Simulation summary

Q: What does TASK on r²SCAN geometries give for InGaZnO₄ (R3m) doped with niobium to 7.7×10²⁰ atoms/cm³ (6.25% of the zinc sites) (Ga/Zn layer-ordered crystal, periodic neutral dopants, pristine r2SCAN cell, no SOC) (remark: not checked against measurements; dopant states pin the Fermi level, so the carrier count is an estimate)?
A: The total spin moment per impurity is 1.81 μB, the local spin moment m_Nb is 1.40 μB and the magnetization on the sites adjacent to Nb is -0.05 μB.

Task: estimate the DFT-r2SCAN result for 4H-SiC (P63mc) doped with 3.8×10²⁰ cm⁻³ B (0.781% of the C sublattice) (periodic supercell, dopant charge state q = 0, k site next to 4 Si, undoped r2SCAN cell parameters, site point group 3m, SOC not included) (remark: not checked against measurements; another form is close in energy, and other methods may prefer it; its carriers are neither clearly free nor bound).
Answer: total spin moment per impurity 0.50 μB, local spin moment m_B 0.07 μB and magnetization on the sites adjacent to B 0.04 μB

Task: estimate the DFT-r2SCAN result for In-doped 4H-SiC (P6₃mc, 3.0×10²¹ cm⁻³, 6.25% of Si sites substituted) (ordered array of neutral impurities on hexagonal (h) sites, 4 nearest-neighbor C, pure host's r2SCAN lattice, local symmetry 3m, spin-orbit coupling neglected) (remark: not checked against measurements; another form is close in energy, and other methods may prefer it; its carriers are neither clearly free nor bound).
Answer: total spin moment per impurity 0.54 μB, local spin moment m_In 0.06 μB and magnetization on the sites adjacent to In 0.27 μB

Q: What does DFT-r2SCAN give for 3C-SiC (F-43m) with In on 0.926% of the Si sites (4.5×10²⁰ cm⁻³) (periodic array of neutral dopants, at the undoped r2SCAN lattice, no spin-orbit coupling) (remark: not checked against measurements; its carriers are neither clearly free nor bound)?
A: The total spin moment per impurity is 0.20 μB, the local spin moment m_In is 0.01 μB and the magnetization on the sites adjacent to In is 0.04 μB.

Task: estimate the DFT-r2SCAN result for R3m-phase InGaZnO₄ doped on the Ga site at W/(W + Ga) = 11.1 at.% (1.4×10²¹ W atoms/cm³) (crystal with Ga and Zn in separate layers, periodic array of neutral dopants, at the undoped r2SCAN lattice, site symmetry m) (remark: not checked against measurements; another form is close in energy, and other methods may prefer it).
Answer: total spin moment per impurity 2.01 μB, ⟨Δa/a⟩ expected on full cell relaxation 0.541 %, c-axis strain ε_c for an unconstrained cell 0.404 %, basal-plane strain upon cell relaxation 0.609 %, fractional lattice constant change divided by dopant number density 3.97 Å^3 and calculated lattice-strain component of ΔE_g upon doping -0.059 eV

Q: What does HSE06 on r²SCAN+rVV10 geometries give for substitutionally doped 2H-WSe₂ (P63/mmc, Ta on W, site fraction 12.5%, N_Ta = 2.0×10²¹ cm⁻³) (ordered uncharged dopants in a bulk layered crystal, r2SCAN+rVV10-optimized lattice of the undoped material, spin-orbit effects ignored) (remark: not checked against measurements)?
A: The total spin moment per impurity is 0.32 μB, the local spin moment m_Ta is 0.06 μB and the magnetization on the sites adjacent to Ta is 0.01 μB.

Task: estimate the DFT-r2SCAN result for Bi-doped 4H-SiC (P6₃mc, 1.3×10²¹ cm⁻³, 2.78% of C sites substituted) (ordered array of neutral impurities on hexagonal (h) sites, 4 nearest-neighbor Si, pure host's r2SCAN lattice, local symmetry 3m, spin-orbit coupling neglected) (remark: not checked against measurements; another form is close in energy, and other methods may prefer it).
Answer: total spin moment per impurity 0.55 μB, local spin moment m_Bi 0.00 μB and magnetization on the sites adjacent to Bi 0.06 μB

Task: estimate the DFT-r2SCAN result for ZnO:Nb (P63mc, [Nb] = 2.6×10²¹ cm⁻³, 6.25% of Zn sites) (periodically repeated neutral dopants, lattice constants fixed at the undoped r2SCAN values, no SOC) (remark: not checked against measurements).
Answer: total spin moment per impurity 2.03 μB, local spin moment m_Nb 1.49 μB and magnetization on the sites adjacent to Nb 0.10 μB

Task: estimate the DFT-r2SCAN result for N-doped 4H-SiC (P6₃mc, 3.0×10²¹ cm⁻³, 6.25% of Si sites substituted) (charge-neutral periodic doping, quasicubic site bonded to 4 carbon atoms, cell fixed to the undoped r2SCAN lattice, dopant site symmetry m, no spin-orbit interaction) (remark: not checked against measurements; another form is close in energy, and other methods may prefer it).
Answer: total spin moment per impurity 1 μB, local spin moment m_N 0.34 μB and magnetization on the sites adjacent to N 0.21 μB

Task: estimate the HSE06 on r²SCAN+rVV10 geometries result for substitutionally doped 2H-MoS₂ (P63/mmc, Br on S, site fraction 6.25%, N_Br = 2.3×10²¹ cm⁻³) (ordered uncharged dopants in a bulk layered crystal, r2SCAN+rVV10-optimized lattice of the undoped material, spin-orbit effects ignored) (remark: not checked against measurements).
Answer: total spin moment per impurity 0.92 μB, local spin moment m_Br 0.06 μB and magnetization on the sites adjacent to Br 1 μB

Task: estimate the LAK on r²SCAN geometries result for 3C-SiC (F-43m) with Ga on 0.926% of the C sites (4.5×10²⁰ cm⁻³) (periodic array of neutral dopants, at the undoped r2SCAN lattice, no spin-orbit coupling) (remark: not checked against measurements).
Answer: total spin moment per impurity 1 μB, local spin moment m_Ga 0.25 μB and magnetization on the sites adjacent to Ga 0.16 μB

Q: What does LAK on r²SCAN geometries give for heavily doped β-Ga₂O₃ (C2/m) in which Ce occupies 2.5% of the Ga positions (N_Ce = 9.5×10²⁰ cm⁻³) (neutral dopant in a periodic supercell, site coordinated by 6 O, undoped r2SCAN lattice parameters, without SOC) (remark: not checked against measurements; dopant states pin the Fermi level, so the carrier count is an estimate)?
A: The total spin moment per impurity is -0.87 μB, the local spin moment m_Ce is -0.88 μB and the magnetization on the sites adjacent to Ce is 0.04 μB.

Task: estimate the TASK on r²SCAN geometries result for C2/m β-Ga₂O₃ with 8.33% Ta-for-Ga substitution (3.2×10²¹ dopants per cm³) (neutral dopant in a periodic supercell, site coordinated by 6 O, undoped r2SCAN lattice parameters, without SOC) (remark: not checked against measurements; dopant states pin the Fermi level, so the carrier count is an estimate).
Answer: total spin moment per impurity 1.61 μB, local spin moment m_Ta 1.18 μB and magnetization on the sites adjacent to Ta -0.09 μB

Q: What does DFT-r2SCAN give for Al-doped 3C-SiC (F-43m) with 3.12% of the C sites substituted (1.5×10²¹ cm⁻³) (periodically repeated neutral dopants, lattice constants fixed at the undoped r2SCAN values, no SOC) (remark: not checked against measurements)?
A: The total spin moment per impurity is 1 μB, the local spin moment m_Al is 0.14 μB and the magnetization on the sites adjacent to Al is 0.19 μB.

Task: estimate the r²SCAN+rVV10 result for Cl-doped 2H-MoSe₂ (P63/mmc) with 2.08% of Se sites substituted (6.7×10²⁰ cm⁻³) (bulk layered crystal, periodic array of neutral dopants, at the undoped r2SCAN+rVV10 lattice, site symmetry 3m) (remark: not checked against measurements; the moment in the relaxation may come from a coarse k-mesh).
Answer: total spin moment per impurity 0.10 μB

Task: estimate the TASK on r²SCAN geometries result for Nb-substituted SnO₂ (P42/mnm, 3.12% of the Sn sublattice, dopant concentration 8.6×10²⁰ cm⁻³) (periodically repeated neutral dopants, lattice constants fixed at the undoped r2SCAN values, no SOC) (remark: not checked against measurements; dopant states pin the Fermi level, so the carrier count is an estimate).
Answer: total spin moment per impurity 0.87 μB, local spin moment m_Nb 0.68 μB and magnetization on the sites adjacent to Nb -0.13 μB

Task: estimate the DFT-r2SCAN result for Ga-doped 4H-SiC (P6₃mc, 1.0×10²¹ cm⁻³, 2.08% of C sites substituted) (ordered array of neutral impurities on hexagonal (h) sites, 4 nearest-neighbor Si, pure host's r2SCAN lattice, local symmetry 3m, spin-orbit coupling neglected) (remark: not checked against measurements; another form is close in energy, and other methods may prefer it).
Answer: total spin moment per impurity 1 μB, local spin moment m_Ga 0.22 μB and magnetization on the sites adjacent to Ga 0.17 μB

Q: What does LAK on r²SCAN+rVV10 geometries give for substitutionally doped 2H-MoTe₂ (P63/mmc, Nb on Mo, site fraction 12.5%, N_Nb = 1.6×10²¹ cm⁻³) (ordered uncharged dopants in a bulk layered crystal, r2SCAN+rVV10-optimized lattice of the undoped material, spin-orbit effects ignored) (remark: not checked against measurements)?
A: The total spin moment per impurity is 0.16 μB, the local spin moment m_Nb is 0.01 μB and the magnetization on the sites adjacent to Nb is 0.00 μB.

Task: estimate the TASK on r²SCAN geometries result for N-doped SiGe (F-43m, 3.7×10²⁰ cm⁻³, 1.56% of Ge sites substituted) (ordered alloy, neutral dopants in a periodic supercell, undoped r2SCAN lattice parameters, 3m site symmetry, without SOC) (remark: not checked against measurements).
Answer: total spin moment per impurity 1 μB, local spin moment m_N 0.05 μB and magnetization on the sites adjacent to N 0.29 μB

Q: What does TASK on r²SCAN geometries give for Si₃Ge:N (P-4m2, 4.17% of Si sites, [N] = 1.5×10²¹ cm⁻³) (ordered alloy, periodic array of neutral dopants, site beside 4 Si, at the undoped r2SCAN lattice, site symmetry m, no spin-orbit coupling) (remark: not checked against measurements; another form is close in energy, and other methods may prefer it)?
A: The total spin moment per impurity is 1 μB, the local spin moment m_N is 0.06 μB and the magnetization on the sites adjacent to N is 0.29 μB.

Q: What does TASK on r²SCAN geometries give for R3m-phase InGaZnO₄ doped on the Ga site at Ce/(Ce + Ga) = 11.1 at.% (1.4×10²¹ Ce atoms/cm³) (Ga/Zn layer-ordered crystal, periodic neutral dopants, pristine r2SCAN cell, no SOC) (remark: not checked against measurements; dopant states pin the Fermi level, so the carrier count is an estimate)?
A: The total spin moment per impurity is 0.93 μB, the local spin moment m_Ce is 0.68 μB and the magnetization on the sites adjacent to Ce is -0.06 μB.